Compound & Space group & System & expt. & Functional & Remark & Result \\
\hline
PtRh & R$\bar{3}$m & (10$\bar{1}$0) surface plane, d$_{slab}$ = 3.9 Å & - & PBEsol & - & work function 5.37 eV \\
AgCuIn6 & C2/m & - & - & SevenNet-l3i5 (machine-learned potential) & - & volume 24.9 Å³ per atom \\
ordered PtGe$_{0.5}$Si$_{0.5}$ & Pmc2$_1$ & (010) surface plane, d$_{slab}$ = 18.1 Å & - & PET-MAD-S 1.6 (machine-learned potential) & - & surface energy 1.78 J/m² \\
Al6AsP2Sb3 & P31m & - & - & HSEsol & doubtful: it includes the strain energy of another functional's geometry & energy of mixing from Al2AsSb and Al2PSb in the P3m1 structure -1.070 meV/atom \\
fcc Co & - & (110) surface plane, d$_{slab}$ = 10.0 Å & Co (Fm-3m): mean surface energy = 2.282 J/m² (high temperature, near melting point) & PBE & - & surface energy 2.45 J/m² \\
Al4PAs3 & Amm2 & neutral As interstitial, 64-atom cell, from the pure elements & - & PBEsol & - & formation energy 3.10 eV \\
MgO & Fm$\bar{3}$m & O-site P ($\mathrm{P_{O}}$), sublattice concentration 1/16 & undoped MgO (Fm-3m): band gap = 7.8 eV (direct) & PBEsol & - & calculated widest gap near the Fermi level 2.935 eV; calculated gap between filled and empty levels 0.000 eV \\
BaS$_2$ & C2/c & neutral interstitial O ($\mathrm{O_{i}}$), supercell size: 24 atoms, chemical potential limit: S-rich & - & AM05 & doubtful: it includes the strain energy of another functional's geometry & formation energy -1.26 eV \\
SnPS3 & Pc & neutral Sn vacancy (9-fold site), 40-atom cell, from the pure elements & - & LDA & doubtful: it includes the strain energy of another functional's geometry & formation energy 2.56 eV \\
Al$_2$CuMg & Cmcm & - & - & LDA (VWN) & - & density of states within about 0.2 eV of the Fermi level 0.272 states/eV per atom \\
rock salt NaBr & - & (110) surface plane, d$_{slab}$ = 16.7 Å & NaBr (Fm-3m): surface energy = 0.178 J/m² ((001) face, extrapolated to 0 K, cleavage or contact angle) & PBE & doubtful: it includes the strain energy of another functional's geometry & surface energy 0.25 J/m² \\
AlLaO$_3$ & I4/mcm & (100) surface plane, d$_{slab}$ = 5.4 Å & - & WC & doubtful: it includes the strain energy of another functional's geometry & surface energy 1.48 J/m² \\
reidite (ZrSiO4) & I41/a & (001) surface, 8.0 Å film & - & PBE & - & ionization potential 7.39 eV \\
BaSrHf2O6 & Fm-3m & - & - & PBE & doubtful & hole mass (harmonic mean over directions) 1.268 m_e \\
PdFe & R$\bar{3}$m & (11$\bar{2}$0) surface plane, d$_{slab}$ = 5.4 Å & - & r2SCAN & - & density of states within about 0.2 eV of the Fermi level 0.675 states/eV per atom; spin polarisation near the Fermi level -65.78 %; largest spin moment on one atom 3.205 μB \\
ilmenite-type NbLiO$_3$ & R$\bar{3}$ & (0001) surface plane, d$_{slab}$ = 9.4 Å & - & MACE-MPA-0 (machine-learned potential) & - & surface energy 0.36 J/m² \\
AgMg & Pm$\bar{3}$m & (110) surface plane, d$_{slab}$ = 9.1 Å & - & LDA & - & surface energy 1.05 J/m² \\
CSi3 & R3m & (11-20) surface, 6.7 Å film & - & PBEsol & - & surface energy 1.13 J/m² \\
SnSi5N8 & Pm & neutral Sn interstitial, 28-atom cell, from the pure elements & - & PBEsol+D3(BJ) & doubtful: it includes the strain energy of another functional's geometry & formation energy 2.79 eV \\
CdZn5S6 & P3m1 & neutral Zn vacancy (site 1 of 5), 36-atom cell, from the pure elements & - & PBEsol & - & formation energy 4.15 eV \\
ZnGeCSe & R3m & Se-site Br ($\mathrm{Br_{Se}}$), sublattice concentration 1/7 & - & PBE+D3 & doubtful & density of states within about 0.4 eV of the Fermi level 0.120 states/eV per atom \\
Ba2FeTaO6 & P4/mmm & - & - & revTPSS & - & density of states within about 0.4 eV of the Fermi level 0.178 states/eV per atom; spin polarisation near the Fermi level -45.65 %; largest spin moment on one atom 3.638 μB \\
As$_2$Se$_3$ & C2/m & sheet, thickness of 2 layers & - & revPBE+D3(BJ) & - & hole mass (harmonic mean over directions) 0.272 m_e \\
ScInAl2N4 & P2/m & - & - & PBE & - & calculated band gap 1.90 eV \\